Computed values

Calculations on Ti3Au2Ga intermetallic [P4/mmm] with r2SCAN yield a permittivity at 633 nm (ε1) of 0.89 and a permittivity at 633 nm (ε2) of 16.

With r2SCAN+U, we obtain for Sc2VO5 (scandium vanadium oxide) [C2] a mean Bader charge (Sc) of 2.11 e, a mean Bader charge (V) of 2.19 e and a mean Bader charge (O) of -1.28 e.

With r2SCAN, we obtain for AgCl2F2Rb2 [I4/mmm] a net magnetic moment of 0.1 μB per atom.

With HSE06, we obtain for Br7Nb3Se [P3m1] a calculated least direct gap of 1.56 eV and a calculated band gap with spin-orbit coupling of 1.56 eV.

With r2SCAN+U, we obtain for Rb2BiCu3F12 (rubidium bismuth copper fluoride) [C2/m] a quadrupole coupling size (Bi) of 52.5 MHz and a highest NQR line (Bi) of 8.56 MHz.

With r2SCAN+U, we obtain for Cl10Cs3SU2 [I4/mmm] an energy above hull of 60 meV/atom and a density of 3.55 g/cm³.

With r2SCAN, we obtain for Mg12InGa6 intermetallic [R-3] a permittivity at 633 nm (ε1) of -36 and a permittivity at 633 nm (ε2) of 24.

With r2SCAN+U, we obtain for SrCoPuO5 (strontium cobalt plutonium oxide) [C2/c] a site moments (Co) of 2.41 μB and a site moments (Pu) of 2.22 μB.

With r2SCAN, we obtain for TaNi3Se4 (tantalum nickel selenide) [P-43m] a colour CIELAB (L*) of 56, a colour CIELAB (a*) of -5, a colour CIELAB (b*) of -13 and a colour CIELAB (C*) of 14.

Calculations on KCaCuF6 [Imma] with r2SCAN yield a field gradient Vzz (K) of 1.23 ×10²¹ V/m², a field gradient's asymmetry (K) of 0.13, a quadrupole coupling size (K) of 1.79 MHz, a highest NQR line (K) of 0.899 MHz, a field gradient Vzz (Ca) of 4.40 ×10²¹ V/m² and a field gradient's asymmetry (Ca) of 0.98.

Calculations on CsCrP2SeS6 [C2] with r2SCAN+rVV10 yield a largest spin moment within a sphere of 2.72 μB.

Calculations on C15H15N3S [P-1] with r2SCAN+rVV10 shifted to the HSE06 gap yield a refractive index at long wavelengths of 1.90, an electronic permittivity of 3.60, a refractive index at 589 nm of 1.99, a birefringence at long wavelengths of 0.486, a birefringence at 589 nm of 0.615 and a Abbe number of 11.